HfZrO4 in Pc, Si on Hf's site next to interstitial O, an ordered alloy, in its lowest form at each charge / DD-r2SCAN (remark: not checked against measurements) / lowest principal value of the defect elastic dipole, q = -2, Fermi energy at the valence-band maximum (expansion positive) -1.4 eV / middle of the three eigenvalues of the elastic dipole P, charge state q = -2, Fermi level pinned at the VBM, P > 0 for expansion 5.2 eV / most positive principal value of the elastic dipole tensor for charge state -2, Fermi level pinned at the VBM (positive for an expansive defect) 26.7 eV
disilicon dinitride oxide in Cmc21, Zn interstitial defect, lowest-energy structure on the migration pathway / r2SCAN (remark: not checked against measurements) / lowest principal value of the force dipole tensor at defect charge q = 0 (positive when it dilates the crystal) 8.9 eV / median of the three elastic dipole tensor eigenvalues for the defect with charge 0 (positive when the crystal tends to expand) 10.2 eV / largest principal value of the elastic dipole tensor in charge state 0 (positive for lattice expansion) 12.6 eV
HfO2 in Pca21, C on O's site next to C on O's site, in its lowest form at each charge / DD-r2SCAN (remark: not checked against measurements) / lowest principal value of the force dipole tensor at defect charge q = 0 (positive when it dilates the crystal) -5.2 eV / median of the three elastic dipole tensor eigenvalues for the defect with charge 0 (positive when the crystal tends to expand) 11.3 eV / largest principal value of the elastic dipole tensor in charge state 0 (positive for lattice expansion) 24.8 eV
bixbyite indium(III) oxide, Br on the O site, minimum-energy configuration at every charge state / HSE06 (remark: not checked against measurements) / lowest principal value of the defect elastic dipole, q = +3, Fermi energy at the valence-band maximum (expansion positive) 18.2 eV / middle of the three eigenvalues of the elastic dipole P, charge state q = +3, Fermi level pinned at the VBM, P > 0 for expansion 22.2 eV / most positive principal value of the elastic dipole tensor for charge state +3, Fermi level pinned at the VBM (positive for an expansive defect) 26.3 eV
alpha-quartz silica, native O interstitial, minimum-energy configuration at every charge state / DD-r2SCAN (remark: not checked against measurements) / lowest principal value of the defect elastic dipole, q = -2, Fermi energy at the valence-band maximum (expansion positive) -0.8 eV / middle of the three eigenvalues of the elastic dipole P, charge state q = -2, Fermi level pinned at the VBM, P > 0 for expansion 8.7 eV / most positive principal value of the elastic dipole tensor for charge state -2, Fermi level pinned at the VBM (positive for an expansive defect) 9.8 eV
w-aluminum nitride, Re on the Al site, minimum-energy configuration at every charge state / HSE06 (remark: not checked against measurements) / lowest principal value of the force dipole tensor at defect charge q = 0 (positive when it dilates the crystal) 0.4 eV / median of the three elastic dipole tensor eigenvalues for the defect with charge 0 (positive when the crystal tends to expand) 8.3 eV / largest principal value of the elastic dipole tensor in charge state 0 (positive for lattice expansion) 8.3 eV
alpha-Al2O3 in R-3c, interstitial O next to interstitial O, in its lowest form at each charge / r2SCAN (remark: not checked against measurements) / lowest principal value of the force dipole tensor at defect charge q = 0 (positive when it dilates the crystal) 24.8 eV / median of the three elastic dipole tensor eigenvalues for the defect with charge 0 (positive when the crystal tends to expand) 32.3 eV / largest principal value of the elastic dipole tensor in charge state 0 (positive for lattice expansion) 61.6 eV
silicon-I, substitutional Zn complexed with an O interstitial defect, minimum-energy configuration at every charge state / DD-r2SCAN / lowest principal value of the defect elastic dipole, q = -1, Fermi energy at the valence-band maximum (expansion positive) 0.3 eV / middle of the three eigenvalues of the elastic dipole P, charge state q = -1, Fermi level pinned at the VBM, P > 0 for expansion 6.6 eV / most positive principal value of the elastic dipole tensor for charge state -1, Fermi level pinned at the VBM (positive for an expansive defect) 16.4 eV
3C-silicon carbide, Co on the Si site, minimum-energy configuration at every charge state / DD-r2SCAN (remark: not checked against measurements) / lowest principal value of the force dipole tensor at defect charge q = 0 (positive when it dilates the crystal) -0.7 eV / median of the three elastic dipole tensor eigenvalues for the defect with charge 0 (positive when the crystal tends to expand) -0.7 eV / largest principal value of the elastic dipole tensor in charge state 0 (positive for lattice expansion) 7.5 eV
hcp Co in P63/mmc, Ge on Co's site next to a vacancy of Co, in the lowest form on its migration path / PBEsol (remark: a rival form or path lies close; the same calculation in RPBE missed its lab check) / lowest principal value of the force dipole tensor (positive when it dilates the crystal) -3.3 eV / P2, elastic dipole tensor eigenvalue with P1 ≤ P2 ≤ P3 (positive for expansion) -2.7 eV / largest principal value of the elastic dipole tensor (positive for lattice expansion) -1.7 eV
beta-gallium(III) oxide in C2/m, Sn on the Ga site complexed with a missing O atom, minimum-energy configuration at every charge state / DD-r2SCAN (remark: not checked against measurements) / lowest principal value of the defect elastic dipole, q = +1, Fermi energy at the valence-band maximum (expansion positive) 0.4 eV / middle of the three eigenvalues of the elastic dipole P, charge state q = +1, Fermi level pinned at the VBM, P > 0 for expansion 1.9 eV / most positive principal value of the elastic dipole tensor for charge state +1, Fermi level pinned at the VBM (positive for an expansive defect) 5.7 eV
zirconium silicate in I41/amd, missing Zr atom complexed with a H interstitial defect, minimum-energy configuration at every charge state / r2SCAN (remark: not checked against measurements) / lowest principal value of the defect elastic dipole, q = -1, Fermi energy at the valence-band maximum (expansion positive) -2.7 eV / middle of the three eigenvalues of the elastic dipole P, charge state q = -1, Fermi level pinned at the VBM, P > 0 for expansion 8.7 eV / most positive principal value of the elastic dipole tensor for charge state -1, Fermi level pinned at the VBM (positive for an expansive defect) 13.2 eV
beta-silicon nitride in P63/m, Fe interstitial defect, lowest-energy structure on the migration pathway / PBEsol (remark: the supercell may bias an open shell's anisotropy; not checked against measurements) / lowest principal value of the defect elastic dipole, q = +1, Fermi energy at the valence-band maximum (expansion positive) 0.7 eV / middle of the three eigenvalues of the elastic dipole P, charge state q = +1, Fermi level pinned at the VBM, P > 0 for expansion 0.7 eV / most positive principal value of the elastic dipole tensor for charge state +1, Fermi level pinned at the VBM (positive for an expansive defect) 4.8 eV
IGZO in P2/m, Ga on the Zn site complexed with Li on the Zn site, cation-ordered structure, lowest-energy configuration for each charge state / DD-r2SCAN (remark: the supercell may bias an open shell's anisotropy; not checked against measurements) / lowest principal value of the defect elastic dipole, q = +1, Fermi energy at the valence-band maximum (expansion positive) -5.9 eV / middle of the three eigenvalues of the elastic dipole P, charge state q = +1, Fermi level pinned at the VBM, P > 0 for expansion -3.3 eV / most positive principal value of the elastic dipole tensor for charge state +1, Fermi level pinned at the VBM (positive for an expansive defect) 3.8 eV
fluorite-type nickel disilicide, O interstitial defect, lowest-energy structure on the migration pathway / RPBE (remark: not checked against measurements) / lowest principal value of the force dipole tensor (positive when it dilates the crystal) 4.1 eV / P2, elastic dipole tensor eigenvalue with P1 ≤ P2 ≤ P3 (positive for expansion) 9.3 eV / largest principal value of the elastic dipole tensor (positive for lattice expansion) 20.3 eV
zinc-blende ZnS in F-43m, interstitial H next to interstitial H, in its lowest form at each charge / HSE06 (remark: the pair may not be bound; not checked against measurements) / lowest principal value of the defect elastic dipole, q = +2, Fermi energy at the valence-band maximum (expansion positive) 12.7 eV / middle of the three eigenvalues of the elastic dipole P, charge state q = +2, Fermi level pinned at the VBM, P > 0 for expansion 13.0 eV / most positive principal value of the elastic dipole tensor for charge state +2, Fermi level pinned at the VBM (positive for an expansive defect) 16.1 eV
rutile germania, Mo on the Ge site, minimum-energy configuration at every charge state / DD-r2SCAN (remark: not checked against measurements) / lowest principal value of the defect elastic dipole, q = +2, Fermi energy at the valence-band maximum (expansion positive) 5.2 eV / middle of the three eigenvalues of the elastic dipole P, charge state q = +2, Fermi level pinned at the VBM, P > 0 for expansion 12.4 eV / most positive principal value of the elastic dipole tensor for charge state +2, Fermi level pinned at the VBM (positive for an expansive defect) 16.8 eV
alpha-gallium nitride, Pb on the Ga site, minimum-energy configuration at every charge state / HSE06 (remark: not checked against measurements) / lowest principal value of the defect elastic dipole, q = -1, Fermi energy at the valence-band maximum (expansion positive) 19.1 eV / middle of the three eigenvalues of the elastic dipole P, charge state q = -1, Fermi level pinned at the VBM, P > 0 for expansion 19.1 eV / most positive principal value of the elastic dipole tensor for charge state -1, Fermi level pinned at the VBM (positive for an expansive defect) 23.4 eV
cubic yttria in Ia-3, Ge on the Y site complexed with a missing Y atom, lowest-energy structure on the migration pathway / HSE06 (remark: a rival form or path lies close; not checked against measurements) / lowest principal value of the defect elastic dipole, q = -2, Fermi energy at the valence-band maximum (expansion positive) -6.9 eV / middle of the three eigenvalues of the elastic dipole P, charge state q = -2, Fermi level pinned at the VBM, P > 0 for expansion -3.0 eV / most positive principal value of the elastic dipole tensor for charge state -2, Fermi level pinned at the VBM (positive for an expansive defect) 0.4 eV
BN in F-43m, C on N's site next to a vacancy of N, in its lowest form at each charge / HSE06 (remark: not checked against measurements) / lowest principal value of the defect elastic dipole, q = +1, Fermi energy at the valence-band maximum (expansion positive) 6.3 eV / middle of the three eigenvalues of the elastic dipole P, charge state q = +1, Fermi level pinned at the VBM, P > 0 for expansion 9.3 eV / most positive principal value of the elastic dipole tensor for charge state +1, Fermi level pinned at the VBM (positive for an expansive defect) 11.7 eV
body-centered cubic molybdenum, Ag–vacancy pair, lowest-energy structure on the migration pathway / RPBE (remark: the same calculation in PBEsol missed its lab check) / lowest principal value of the force dipole tensor (positive when it dilates the crystal) -9.5 eV / P2, elastic dipole tensor eigenvalue with P1 ≤ P2 ≤ P3 (positive for expansion) -5.3 eV / largest principal value of the elastic dipole tensor (positive for lattice expansion) -5.3 eV
zinc-blende SiGe in F-43m, P on the Ge site complexed with P on the Si site, atomically ordered alloy, global-minimum geometry for each charge state q / r2SCAN (remark: not checked against measurements) / lowest principal value of the force dipole tensor at defect charge q = 0 (positive when it dilates the crystal) -7.0 eV / median of the three elastic dipole tensor eigenvalues for the defect with charge 0 (positive when the crystal tends to expand) -7.0 eV / largest principal value of the elastic dipole tensor in charge state 0 (positive for lattice expansion) 11.6 eV
B1 magnesium oxide, F on the O site complexed with F on the O site, minimum-energy configuration at every charge state / HSE06 (remark: not checked against measurements) / lowest principal value of the force dipole tensor at defect charge q = 0 (positive when it dilates the crystal) 14.2 eV / median of the three elastic dipole tensor eigenvalues for the defect with charge 0 (positive when the crystal tends to expand) 14.7 eV / largest principal value of the elastic dipole tensor in charge state 0 (positive for lattice expansion) 21.5 eV
C in Fd-3m, Cd on C's site, in its lowest form at each charge / DD-r2SCAN / lowest principal value of the force dipole tensor at defect charge q = 0 (positive when it dilates the crystal) 39.9 eV / median of the three elastic dipole tensor eigenvalues for the defect with charge 0 (positive when the crystal tends to expand) 39.9 eV / largest principal value of the elastic dipole tensor in charge state 0 (positive for lattice expansion) 53.4 eV